DFT results

Within r2SCAN, In₃VO₆ [#148] is found to have a d_NN(V–O) of 2.01 Å and a d_NN(In–O) of 2.13 Å.
La₃Ni₂Ge₄ [#12] was studied in r2SCAN, where its d_NN(Ni–Ge) equals 2.32 Å, its d_NN(La–Ni) equals 3.15 Å and its d_NN(La–Ge) equals 3.16 Å.
Mn₂TiO₆ [#12] was studied in r²SCAN+U+rVV10, where its d_NN(Mn–O) equals 1.90 Å and its d_NN(Ti–O) equals 1.95 Å.
BaNiCo₃O₈ [#166] was studied in r2SCAN, where its d_NN(Co–O) equals 1.87 Å, its d_NN(Ni–O) equals 1.87 Å and its d_NN(Ba–O) equals 2.69 Å.
Gd₈Sn₃O₈ [#12] was studied in r2SCAN, where its d_NN(Gd–O) equals 2.20 Å and its d_NN(Gd–Sn) equals 3.31 Å.
Zr2Ru3Si4 [C2/c] was studied in r2SCAN, where its d_NN(Ru–Si) equals 2.35 Å and its d_NN(Zr–Si) equals 2.70 Å.
La₈CN₃ [#12] was studied in r²SCAN+rVV10, where its d_NN(La–N) equals 2.56 Å and its d_NN(La–C) equals 2.58 Å.
Sr₆YMn(BO₃)₆ [#2] was studied in r²SCAN+U, where its d_NN(B–O) equals 1.36 Å, its d_NN(Mn–O) equals 1.95 Å, its d_NN(Y–O) equals 2.26 Å and its d_NN(Sr–O) equals 2.52 Å.
Within r2SCAN, RhSn₄ [#152] is found to have a d_NN(Rh–Sn) of 2.73 Å.
LaH2I [R-3m] was studied in r²SCAN+rVV10, where its d_NN(La–H) equals 2.38 Å and its d_NN(H–I) equals 3.24 Å.
Ca₄Bi₂O₉ [#165] was studied in r2SCAN, where its d_NN(Bi–O) equals 2.07 Å and its d_NN(Ca–O) equals 2.30 Å.
Within r²SCAN+rVV10, MgSnAsP [#24] is found to have a d_NN(Sn–P) of 2.53 Å, a d_NN(Mg–P) of 2.54 Å and a d_NN(Sn–As) of 2.60 Å.
Within r2SCAN, NaCl-type DySe is found to have a d_NN(Dy–Se) of 2.87 Å.
Within r²SCAN+rVV10, Ag2ZnSiTe4 [I-4] is found to have a d_NN(Si–Te) of 2.53 Å, a d_NN(Zn–Te) of 2.63 Å and a d_NN(Ag–Te) of 2.75 Å.
Within r²SCAN+rVV10, Cs₃Tb₂DyS₆ [#12] is found to have a d_NN(Dy–S) of 2.76 Å, a d_NN(Tb–S) of 2.77 Å and a d_NN(Cs–S) of 3.46 Å.
Ca₂NiO₄ [#139] was studied in r²SCAN+U, where its d_NN(Ni–O) equals 1.86 Å and its d_NN(Ca–O) equals 2.28 Å.
Sr₄Ti₅Si₄O₂₂ [#12] was studied in r2SCAN, where its d_NN(Si–O) equals 1.57 Å, its d_NN(Ti–O) equals 1.84 Å and its d_NN(Sr–O) equals 2.47 Å.
Sm₂CoScO₆ [#14] was studied in r²SCAN+U, where its d_NN(Co–O) equals 1.93 Å, its d_NN(Sc–O) equals 2.07 Å and its d_NN(Sm–O) equals 2.32 Å.
Within r²SCAN+rVV10, BiScS₂ [#156] is found to have a d_NN(Sc–S) of 2.52 Å and a d_NN(Bi–S) of 2.60 Å.
Within r2SCAN, α-Si₃N₄ [#159] is found to have a d_NN(Si–N) of 1.72 Å.
LaYRu [#107] was studied in r²SCAN+rVV10, where its d_NN(Y–Ru) equals 2.92 Å and its d_NN(La–Ru) equals 3.01 Å.
KPu₃Br₈ [#221] was studied in r²SCAN+rVV10, where its d_NN(Pu–Br) equals 3.12 Å and its d_NN(K–Br) equals 3.22 Å.
Within r2SCAN, Ti₆C₂O [#136] is found to have a d_NN(Ti–C) of 2.09 Å and a d_NN(Ti–O) of 2.09 Å.
Within r²SCAN+rVV10, CrNbTe₄ [#10] is found to have a d_NN(Cr–Te) of 2.72 Å and a d_NN(Nb–Te) of 2.77 Å.
Ca(BF4)2 [R-3] was studied in r²SCAN+rVV10, where its d_NN(B–F) equals 1.40 Å and its d_NN(Ca–F) equals 2.31 Å.
Within r²SCAN+rVV10, YSbI₆ [#5] is found to have a d_NN(Sb–I) of 3.02 Å and a d_NN(Y–I) of 3.02 Å.
Within r²SCAN+rVV10, ordered Mg₀.₂₅Cd₀.₇₅S [#215] is found to have a d_NN(Mg–S) of 2.45 Å and a d_NN(Cd–S) of 2.53 Å.
Within r²SCAN+rVV10, In₃Te₄ [#166] is found to have a d_NN(In–Te) of 2.87 Å.
double perovskite La₂MgGeO₆ was studied in r2SCAN, where its d_NN(Ge–O) equals 1.89 Å, its d_NN(Mg–O) equals 2.04 Å and its d_NN(La–O) equals 2.44 Å.
Within r²SCAN+rVV10, ordered GeTe₀.₅Se₀.₅ [#6] is found to have a d_NN(Ge–Se) of 2.59 Å and a d_NN(Ge–Te) of 2.81 Å.
Within r2SCAN, Sc₅Ge₂Te₂ [#64] is found to have a d_NN(Sc–Ge) of 2.74 Å and a d_NN(Sc–Te) of 2.94 Å.
Within r²SCAN+rVV10, Tl2CuCl2F2 [Cmce] is found to have a d_NN(Cu–F) of 1.89 Å, a d_NN(Cu–Cl) of 2.31 Å and a d_NN(Tl–F) of 2.92 Å.